DFT results

Task: estimate the vdW-DF-C09 result for zincblende SiGe in No. 216.
Answer: volume 21.9 Å³ per atom

Task: estimate the EAM (force field) result for MoCo3Ni4 in No. 139.
Answer: bulk modulus 162 GPa

Task: estimate the MEAM (force field) result for MnFeCo in Cmme (2 + 2 superlattice).
Answer: volume 11.6 Å³ per atom

Task: estimate the DFT-r2SCAN result for NiIrGe2 in P21/c (2 + 2 superlattice).
Answer: density 11.36 g/cm³, mean distance to the nearest neighbour 2.398 Å, lattice constant a 6.850 Å, lattice constant b 6.117 Å, lattice constant c 5.528 Å and β of the conventional cell 90.22 °

Task: estimate the vdW-DF result for LaCoIn2Bi in No. 123.
Answer: volume 28.1 Å³ per atom

Task: estimate the DFT-HSE06 result for NbMo5 in No. 12.
Answer: calculated band gap 0.00 eV

Q: What does HISS give for Sc3Ru2Fe in No. 65?
A: The calculated band gap is 0.00 eV.

Q: What does RPA@r2SCAN give for WPt in Pmma?
A: The formation energy is -0.26 eV per atom.